Simulation summary

[HSE06@PBE] ordered Ge0.75Si0.25 (P63mc), (10-10)-oriented surface, 7.0 Å film, hydrogen-capped: calculated VBM–CBM gap = 1.66 eV
[DFT (PBEsol)] ordered Ge0.5Si2.5N4 (R-3m), neutral vacant Si site (Va_Si) (6-fold site), 28-atom cell, from the pure elements: formation energy E_f = 9.42 eV
[PET-OMat-S (machine-learned potential)] Rh3Si2 (P-3m1), (0001)-oriented surface, 10.1 Å film: γ_surf = 1.66 J/m²
[PBE+D3(BJ)] Sn7ZnO8 (Cm): a = 12.14 Å, length of lattice vector b = 7.709 Å, cell length c = 6.071 Å, D_calc = 6.125 g/cm3, average distance from each atom to its closest neighbor = 2.164 Å, conventional unit cell angle β = 102.1 degrees
[DFT (PBE)] PdSbTe (P213), (001)-oriented surface, 10.0 Å film: average distance from each atom to its closest neighbor = 2.685 Å, slab thickness between the outermost nuclei = 8.188 Å, smallest interatomic separation = 2.650 Å
[DFT (PBE)] Cd2HgS2Se (P3m1), (11-20)-oriented surface, 4.3 Å film: average distance from each atom to its closest neighbor = 2.511 Å, slab thickness between the outermost nuclei = 2.755 Å, smallest interatomic separation = 2.486 Å
[PBE+D3(BJ)] ordered In0.25Ga0.75Se (P3m1), Zn dopant on a Ga site (Zn_Ga) (site 3 of 3), 1 in 12: energy of substitution = 0.57 eV
[PBE+D3(BJ)] HfPtSe4 (P2/m): volume per atom = 22.4 A^3/atom
[DFT (PBEsol)] Fe3Ni2 (C2/m), (100)-oriented surface, 5.7 Å film: average distance from each atom to its closest neighbor = 2.330 Å, slab thickness between the outermost nuclei = 4.321 Å, smallest interatomic separation = 2.277 Å
[MACE-MPA-0 (machine-learned potential)] CoNi2Si6 (C2/m), neutral vacant Co site (Va_Co), 36-atom cell, from the pure elements: formation energy E_f = 2.87 eV
[DFT (PBE)] Zn3PbSn2As6 (P-4m2): density of states N(E) averaged over approximately E_F ± 0.4 eV = 0.082 states/eV per atom
[GFN1-xTB (tight binding)] ordered AlAs0.75P0.25 (P-43m): volume per atom = 21.5 A^3/atom
[HSE06 hybrid DFT] Si5Ge3Sn2 (Cm): calculated HOMO-LUMO gap = 0.056 eV
[PET-MAD-S 1.6+D3(BJ) (machine-learned potential)] WMoS3Se (Cm), sheet, 1 layer: ΔE_f = -0.87 eV atom⁻¹
[DFT (PBEsol)] ordered Ge0.5Si0.5O2 (P-421m), (100)-oriented surface, 6.5 Å film: calculated VBM–CBM gap = 3.04 eV
[DFT (PBE)] B2 RuAl (Pm-3m), (110) surface, 10.5 Å film: electron work function = 4.86 eV